First-principles data

formula  case  theory  remark  ¹⁷O NMR quadrupolar coupling parameter C_Q [MHz]  asymmetry parameter η of the electric field gradient tensor
amorphous InGaZnO4  O atom (bonded to 2 In, 1 Ga and 1 Zn; 3.15 Å from the defect) at an O vacancy (charge +2; the missing O was bonded to 1 In and 2 Ga; nearest metals Ga at 1.9 Å, Ga at 2.2 Å, In at 2.3 Å, Zn at 2.8 Å and Zn at 2.9 Å)  r2SCAN  such values missed their lab check; a learned potential made the glass  -1.20  0.26